Calculated properties

We ran MACE-MPA-0 (machine-learned potential) on CoCuAl2 (Imm2) (remark: doubtful: it relaxed to a cell whose proportions differ from the given one's by over 8%) and found that its minimum optical phonon frequency ω_min at the Γ point (imaginary modes negative) is 139.0 cm⁻¹.
We ran PET-OMat-S (machine-learned potential) on Ta2BeNb3 (R-3m) and found that its bulk modulus is 163 GPa.
When Ga2B3As3Sb2 (Imm2) is calculated with r2SCAN, the minimum optical phonon frequency ω_min at the Γ point (imaginary modes negative) is 56.52 cm⁻¹.
We ran PBEsol on HfZrRu2Sb2 (P-4m2) (uniaxial strain ∥ [110]: +2.4%) and found that its D(E) averaged from about 0.2 eV below to about 0.2 eV above E_F is 1.312 states/eV per atom, its E(ε) − E(0) is 5.328 meV atom⁻¹ and its uniaxial stress σ (positive in tension) is 3.469 GPa.
When LiBaAs (P-6m2) is calculated with PBEsol0, the calculated bandgap is 1.88 eV.
We ran r2SCAN on CsRb2NbSe3Te (Cm) (+3% uniaxial strain along [010], other dimensions held) and found that its E(ε) − E(0) is 2.316 meV atom⁻¹ and its uniaxial stress σ (positive in tension) is 0.587 GPa.
When TiZr2N3 (P63/mmc) is calculated with PBEsol, the formation energy per atom is -1.70 eV atom⁻¹.
We ran Stillinger-Weber (force field) on ZnCdSSe (Cm) and found that its V/N is 23.8 Å3/atom.
When BaAuSi2P3 (P21/m) is calculated with r2SCAN, the minimum optical phonon frequency ω_min at the Γ point (imaginary modes negative) is 37.36 cm⁻¹, the ε_∞ (isotropic average) is 9.505 and the mean long-wavelength refractive index is 3.083.
When SrIrNiZn (R3m) is calculated with r2SCAN, the D(E) averaged from about 0.2 eV below to about 0.2 eV above E_F is 0.523 states/eV per atom, the mean Fermi speed is 3.917 10⁵ m/s, the free-carrier plasma energy averaged over all directions is 3.623 eV, the in-plane Drude plasma frequency is 4.144 eV, the ħω_p,c is 2.245 eV and the directionally averaged resistivity–mean free path product is 17.26 10⁻¹⁶ Ω m².
When LiPd2Sn (Fm-3m) is calculated with LAK, the D(E) averaged from about 0.2 eV below to about 0.2 eV above E_F is 0.397 states/eV per atom and the mean Fermi speed is 8.948 10⁵ m/s.
When Zr2GaN (P63/mmc) is calculated with PBEsol, the ρ(300 K) is 25.3 μΩ-cm.